At the HSE12 level, K2S3 (Cmc21) (+0.8% uniaxial strain along [100]) shows a computed band gap of 2.77 eV.
According to PET-OMAD-S (machine-learned potential), BeCd$_{3}$S$_{4}$ (I-42m, #121) (+2% [110] uniaxial strain) has a volume per atom of 21.6 Å^3/atom.
According to DFT-PBEsol, CdLi2SiTe4 (I-42m) (remark: doubtful) has a m$_{h}$* (harmonic average over directions) of 0.933 m₀.
At the r2SCAN+SOC level, PuIr$_{3}$B$_{2}$ (P6/mmm, #191) ((0001) in-plane biaxial strain of +2.4%, no out-of-plane cell relaxation) shows a D(E) averaged from about 0.2 eV below to about 0.2 eV above E$_{F}$ of 0.577 states/eV per atom, a maximum spin magnetic moment on a single atom of 5.168 μB and a maximum absolute site-resolved orbital moment m$_{orb}$ of 1.630 μB.
At the TPSS level, hafnium dioxide (Pbca, #61) shows a CBM effective mass of 0.92 m₀.
At the DFT-r2SCAN level, SrCaPd$_{8}$Sn$_{4}$ (I422, #97) shows a ρ$_{calc}$ of 8.624 g/cm^3, a mean NN distance of 2.768 Å, an a-axis lattice constant of 8.106 Å, a c of 8.521 Å and a ⟨d⟩ from the Pd site to its 11 NNs of 2.915 Å.
At the OFR2 level, MoWRu2Ni4Si10 (C2) (remark: doubtful: it includes the strain energy of another functional's geometry) shows a ΔH$_{f}$ of -0.26 eV per atom.
At the PET-OMat-S (machine-learned potential) level, Ti$_{4}$FeRh (P4/mmm, #123) shows an elastic stiffness coefficient c$_{44}$ of 64.08 GPa, a VRH Poisson's ratio of 0.309, a longitudinal sound velocity v$_{l}$ (polycrystalline) of 6.045 km s⁻¹, a polycrystalline shear wave velocity of 3.180 km s⁻¹ and a Debye temperature from elastic constants of 431.2 K.
At the WC level, Au$_{2}$InSn (P4/mmm, #123) (using the Au$_{2}$AgSn cell parameters) (remark: doubtful) shows a Fermi-surface average of v$_{F}$ of 8.942 10⁵ m/s.
At the DFT-r2SCAN level, Ag$_{2}$ZnSnS$_{2}$Te$_{2}$ (Ama2, #40) shows a D(E) averaged from about 0.4 eV below to about 0.4 eV above E$_{F}$ of 0.321 states/eV per atom.
At the PET-OMat-S (machine-learned potential) level, SrAg$_{2}$SnS$_{3}$Se (P1, #1) (remark: without LO-TO splitting) shows a highest-frequency Γ mode without LO–TO splitting of 323 1/cm.
At the PBE0 level, Ti4Te3SeH4I4 (R3m) (on the lattice of Hf4Te3SeH4I4) shows a computed band gap of 2.16 eV.